DFT results

HSE06 run on ZrTaMo2S8 [Pmm2], -1% biaxial strain in the (010) plane finished: calculated band gap = 0.0 eV
HSE12s run on CaZn [#221] finished: average volume per atom = 26 A^3/atom
PBEsol+D3 run on AgBr3ClGa [#1] (remark: doubtful) finished: hole effective mass m_h* harmonically averaged over directions = 2.513 m_e
MACE-MPA-0 (machine-learned potential) run on BaNi3 [#166] (remark: without LO-TO splitting) finished: maximum zone-center phonon frequency (no LO-TO splitting) = 229 cm⁻¹